At the HSE06 hybrid DFT level, a neutral Si-on-Nb antisite in NbSi4C5 (space group #119) (cell size N_atoms = 50) (remark: doubtful: the cells may differ in a second way, such as a distortion that only some of them made, so their differences needn't come from the stated change) shows an electronic DOS in a window of about ±0.4 eV centered on the Fermi energy of 0.094 states/eV per atom. At the HSE06 hybrid DFT level, a neutral Zn vacancy defect (site 5 of 6) in intermetallic Mg3Zn8Ga (space group #8) (cell size N_atoms = 36) shows an electronic DOS in a window of about ±0.4 eV centered on the Fermi energy of 0.247 states/eV per atom. According to vdW-DF2, intermetallic ZrAuZn4 (space group #191) has an electronic DOS in a window of about ±0.4 eV centered on the Fermi energy of 0.403 states/eV per atom. At the GGA-PBEsol level, the zirconium niobium antimonide ZrNbSb (space group #62) shows an electronic DOS in a window of about ±0.4 eV centered on the Fermi energy of 0.497 states/eV per atom, a G_H of 68.07 GPa, an E_Hill of 177.0 GPa, a ν (Hill average) of 0.300, an isotropic aggregate V_P of 5.354 km s⁻¹ and a shear sound speed (polycrystalline) of 2.862 km s⁻¹. According to GGA-PBEsol, an Al-for-In substitution in intermetallic Ba4ZnIn2 (space group #139) (1 in every 8 substituted) has an electronic DOS in a window of about ±0.4 eV centered on the Fermi energy of 0.917 states/eV per atom. According to TM, a neutral Ba vacancy defect (site 1 of 3) in lithium barium niobium oxide LiBa5Nb4O15 (space group #166) (cell size N_atoms = 25) has an electronic DOS in a window of about ±0.4 eV centered on the Fermi energy of 0.423 states/eV per atom. According to r2SCAN meta-GGA, intermetallic HfCo4Al3 (space group #123) has an electronic DOS in a window of about ±0.4 eV centered on the Fermi energy of 0.401 states/eV per atom, a spin polarization near the Fermi level of 45.90 % and a maximum atom-resolved spin moment of 0.553 μ_B. According to r2SCAN+SOC, the titanium gallium aluminum nitride Ti4GaAlN2 (space group #187) has an electronic DOS in a window of about ±0.4 eV centered on the Fermi energy of 0.420 states/eV per atom.